We ran HSE06 on r2SCAN geometries on an O atom (bonded to 3 In and 1 Zn; 3.20 Å from the defect) at an O vacancy (charge +2; the missing O was bonded to 3 In; nearest metals In at 2.3 Å, In at 2.5 Å, In at 2.7 Å, In at 3.2 Å and Ga at 3.5 Å) in InGaZnO$_{4}$ quenched into the amorphous state at 270 K ps⁻¹ (remark: such values missed their lab check; a learned potential made the glass) and found that its quadrupole coupling C_Q of ¹⁷O is -2.39 MHz.